Simulation summary

At the r2SCAN + Landauer transport level, Ti-decorated Σ11 (113)[1-10] STGB of FCC Ir (substitutional at Ir site, 8.16 solute atoms/nm²) (remark: this method missed its lab check on pure metals' clean boundaries; the solute hardly binds there; the solute's site lies off the boundary plane; may not be converged) shows a solute contribution to the specific grain boundary resistance of 0.942 fΩ m², an ASR (area-specific resistance) of 1.23 fΩ m², an electron reflection coefficient R (mean) of 71.4 % and an area-normalised Landauer conductance, G/A of 0.5821 ×10¹⁵ S/m².

According to GGA-PBEsol, rutile-type TiO2 with 1 substitutional Mg on the Ti sublattice and 1 vacancy on the O sublattice per 8-formula-unit cell (lowest-energy configuration found, relaxed to zero stress, space group Cm, parent rutile axes with a ≤ b) (remark: not checked against measurements; undoped rutile TiO2 comes out much too soft; includes local shifts around the defects) has a site-averaged Ti polar displacement δa of 0.001 Å, a polar displacement parallel to b averaged over titanium sites of 0.001 Å and an average c-axis polar displacement of titanium atoms of 0.099 Å.